DFT results

## PtSnOsTe2S [P21]
r²SCAN results
density ρ: 10.35 g/cm3
energy above the convex hull of competing phases: 110 meV atom⁻¹
E_coh per atom: 4.40 eV per atom

## La5Cu3Ga2Si3BrF [R3m]
r²SCAN+rVV10 results
bulk elastic modulus: 74 GPa

## trigonal LiAsTeO6 [P312]
r²SCAN+rVV10 results
bulk elastic modulus: 89 GPa

## trigonal Co2OsAl3 [P-3m1], (10-12) surface
r²SCAN results
surface energy: 2.44 J/m^2

## tetragonal Co5Al3 [P4/mmm], H_i
r²SCAN results
difference in total cell magnetic moment (with minus without one interstitial H atom): -1.13 μ_B
net moment loss −ΔM on addition of one H atom: 1.13 μ_B

## hexagonal Re6OsCN2 [P-6m2]
r²SCAN results
formation energy: -0.05 eV per atom

## rhombohedral Li7AgCo8C32O32 [R3m]
HSE results
theoretical band gap: 4.27 eV

## orthorhombic Sr2BeS3 [Pnma], vanadium-on-Sr substitution
the study of a defect (r²SCAN, against HSE06's band edges) results
defect formation energy at mid-gap under the most favorable growth conditions: 1.04 eV

## triclinic Lu3NbO7 [P1]
r²SCAN results
density ρ: 8.83 g/cm3
E_coh per atom: 7.11 eV per atom

## hexagonal CsNb14V9Mo2Cr12Si6Te2 [P-6m2]
r²SCAN results
mean atomic volume: 15.9 A^3/atom

## Sn3O2F2 [Cmc21], interstitial H
the study of a defect in HSE06 (with r²SCAN+rVV10's lattice and size correction) results
HSE06 donor ionization energy: 0.61 eV
defect acceptor charge transition level (CTL) relative to EV from the HSE06 hybrid functional: 0.80 eV
min(ET − EV, EC − ET) for the deepest defect level in HSE06: 0.61 eV
formation energy of interstitial H⁺ at the valence band maximum (HSE06, relative to H2 gas): 0.85 eV

## BaY2PdO5 [P4/mbm], Ca on Y's site
the study of a defect (r²SCAN+rVV10, against HSE06's band edges, with one trapped carrier's self-interaction removed) results
defect formation energy at mid-gap under the most favorable growth conditions: -0.42 eV

## orthorhombic BaSr3In2O6Cl2 [Cmm2]
r²SCAN+rVV10 results
bulk elastic modulus: 83 GPa

## hexagonal V2AsSe [P-6m2]
r²SCAN results
formation energy: -0.80 eV per atom

## NaCu2Si2 [I4/mmm], (100) surface
r²SCAN results
surface energy: 0.94 J/m^2

## rhombohedral CmHf6N9 [R-3]
r²SCAN results
mean atomic volume: 14.2 A^3/atom

## trigonal Ga2GeTe2 [P3m1], (11-20) surface
r²SCAN+rVV10 results
surface energy: 0.78 J/m^2

## orthorhombic MnFeCo6 [Amm2]
r²SCAN results
formation energy: -0.11 eV per atom

## orthorhombic ZnGe2I6 [Fdd2]
r²SCAN+rVV10 results
elastic shear modulus: 10 GPa
modulus of elasticity: 26 GPa

## tetragonal Cs2MgTe2 [P-4m2]
r²SCAN+rVV10 results
elastic shear modulus: 10 GPa
modulus of elasticity: 25 GPa

## triclinic Ba16CuHf3O24 [P-1]
r²SCAN0 results
density ρ: 6.72 g/cm3
energy above the convex hull of competing phases: 87 meV atom⁻¹

## In16Mo7SeO48 [Cmmm]
r²SCANh results
formation energy: -1.79 eV per atom

## Ti2FeCo3Si2 [Pn-3m]
r²SCAN results
density ρ: 6.91 g/cm3
energy above the convex hull of competing phases: 25 meV atom⁻¹
E_coh per atom: 5.31 eV per atom
density of states at the Fermi level: 0.30 per eV per atom

## TlY2Pa3O12 [P-3m1]
r²SCAN results
mass of O2 liberated in step 1 per unit mass of starting material: 1.3 %

## orthorhombic W3IrB3 [Cmcm], (131) surface
r²SCAN results
surface energy: 2.67 J/m^2

## rhombohedral Be27PoS26 [R3m]
G0W0 with spin-orbit coupling results
theoretical band gap: 3.34 eV

## rhombohedral Cu2Ge2Te3 [R-3m], (01-12) surface
r²SCAN results
surface energy: 0.19 J/m^2

## triclinic Lu2Mn3O6 [P-1]
r²SCAN results
maximum local magnetic moment: 4.10 μ_B
Js: 0.00 T
energy gain of the FM state over the most stable alternative spin configuration: -75 meV per magnetic atom

## tetragonal Ra2MgH2O2 [I4/mmm]
HSE results
theoretical band gap: 4.01 eV

## hexagonal Be3TeSe2 [P6_1]
derived from a search for surface states (r²SCAN+rVV10) results
remark: may differ on a face or cut of like energy
semi-local surface gap normalised to the bulk value, Eg,surf/Eg,bulk: 92 %

## orthorhombic Ir8Si [Cmmm]
r²SCAN results
elastic shear modulus: 177 GPa
modulus of elasticity: 451 GPa

## triclinic In2SiSe3 [P-1]
r²SCAN+rVV10 results
mean atomic volume: 27.6 A^3/atom